Simulation summary

Formula; Symmetry; Method; Average DOS within approximately ±0.4 eV of the Fermi level [states/eV per atom]; LiO3–NaO3 mixing energy (Imm2 endmembers as reference) [meV atom⁻¹]
orthorhombic Na2LiO9; Imm2, no. 44; hybrid DFT (HSE06); 0.218; -9.251